Formula  Space group  Functional  Remark  Pugh's ratio B/G  Speed of longitudinal sound waves [km/s]  Transverse wave speed c_T [km/s]  Average elastic wave velocity v_m [km/s]  Θ_D [K]  Glass limit of κ_lat [W/mK]
La2SiO4(CO3)  No. 2  r2SCAN  -  2.43  5.87  3.02  3.39  430  1.2
Fe3Co  Immm  r2SCAN  metallic, and in good metals electrons carry most of the heat  1.90  6.33  3.52  3.92  517  1.5
Ag2MnGaSe4  No. 82  r2SCAN+rVV10  metallic, and in good metals electrons carry most of the heat  6.01  3.59  1.33  1.50  154  0.41
Sc2MgCu2  No. 127  r2SCAN  metallic, and in good metals electrons carry most of the heat  3.65  4.96  2.22  2.50  283  0.76